crystal, symmetry, case, method, remark, "E_f(q = +3, EF = E_VBM) [eV]"
Er1 Na1 O2, #15, "interstitial Er, at the allowed chemical potentials that minimize its formation energy", r2SCAN with HSE06 band edges, further charges may be stable, -8.48